DFT results

1. amorphous In-Ga oxide (In:Ga = 1:5), O atom (bonded to 3 Ga; 2.78 Å from the defect) at an O vacancy (charge +2; the missing O was bonded to 3 Ga; nearest metals Ga at 1.8 Å, Ga at 2.3 Å, Ga at 2.4 Å, Ga at 2.5 Å and In at 3.5 Å): LAK on r2SCAN geometries (remark: such values missed their lab check; a learned potential made the glass) ¹⁷O QCC (C_Q) 4.04 MHz
2. α-cristobalite SiO2(101) with 4.9 single silanols per nm², surface O atom (bonded to Si, and to Si of the adsorbate; 0.3 Å below the adsorbate-free surface's top heavy atom) beside the adsorbed product of the step O-SiMe2Cl* + O3 → O-SiMeCl(OOOMe)* (earlier: SiMe2Cl2 binds at O-H and loses Cl as HCl), coverage 0.61 per nm²: HSE06 ΔSCF on r2SCAN+rVV10 geometries (remark: its lab check passed, but had no case like this; the product may have lower forms) O 1s core ionization energy (relative to the vacuum level of the surface with no adsorbate, calibrated using one experimental peak) 537.96 eV, O 1s BE shift from the substrate signal 0.01 eV
3. amorphous In-Ga-Zn oxide (In:Ga:Zn = 1:3:6), O atom (bonded to 2 In and 2 Zn; 3.19 Å from the defect) at an O vacancy with one H 2.4 Å away (charge -1; as H on metal; the missing O was bonded to 2 In, 1 Ga and 1 Zn; the metals nearest to the vacant site are In at 1.7 Å, Ga at 1.9 Å, Zn at 2.3 Å, In at 2.6 Å and Zn at 3.4 Å): DFT-r2SCAN (remark: such values missed their lab check; a learned potential made the glass; it may ionize in a larger cell; metals trap two of the electrons, and in HSE06 such forms are almost never as stable as charge +1) ¹⁷O QCC (C_Q) -1.32 MHz, EFG asymmetry parameter η 0.52
4. a-InZnO (In:Zn = 2:1), In atom (bonded to 6 O; 3.74 Å from the defect) at an O vacancy (charge +2; the missing O was bonded to 3 In and 1 Zn; nearest metals Zn at 2.0 Å, In at 2.4 Å, In at 2.5 Å, In at 2.6 Å and In at 3.3 Å): LAK on r2SCAN geometries (remark: such values missed their lab check, which had only other elements; a learned potential made the glass) ¹¹⁵In NQCC (C_Q) -107 MHz
5. w-AlN, B_Al-Ga_Al, charge 0, atom: B with 4 N at 1.66 to 1.69 Å, part of the defect: PBEsol ΔSCF on r2SCAN geometries (remark: such values missed their lab check, which had only other elements) ΔE_B(B 1s) relative to B_Al (q = 0) -0.02 eV
6. Pca2_1 Hf0.5Zr0.5O2 (101) slab in vacuum (8 cation layers), polar axis along c, alternating Hf and Zr planes, 1 NH3 adsorbed per 37 Å² surface cell on each side: r2SCAN+rVV10 (remark: not checked against measurements; it may have no barrier to the lower form; only metastable) average cation–NH2 bond length for 1-fold coordinated NH2 on the positive polar surface 2.10 Å, average Bader charge q_B of NH2 attached to 1 cation on the positively polarised face -0.62 e, average bond length of 3-fold coordinated O at the positive polar surface 2.12 Å, ⟨q_Bader⟩ of O_3c at the positive polar surface -1.31 e, mean bond distance to the cations for 2-coordinate OH on the positively polarised face 2.20 Å, average Bader charge of OH coordinated to 2 cations on the positively polarized surface -0.72 e
7. pristine Rh(111), O atom (in C5H7O2; bonded to C, and to 2 Rh of the surface) of the adsorbed product of the step Cu(acac)2 → Cu(acac)* + acac*, at a coverage of 1.01/nm²: r2SCAN ΔSCF on r2SCAN+rVV10 geometries (remark: its lab check passed, but had no case like this; the product may have lower forms) BE(O 1s) relative to the Fermi edge with single-line experimental calibration 530.42 eV
8. HCl-exposed a-HfO2 (initially 6.7 OH/nm²), HCl uptake 6.7 nm⁻², removal of one surface atom as HfCl4(g), periodic surface cell, 1.20 nm² in area: r2SCAN+rVV10 (remark: not checked against measurements; a rebuilt layer, which a real surface needn't reach; an upper bound; one patch of a glass that a learned potential made) removal energy at the easiest site found, with any ligands taken from the surface 4.09 eV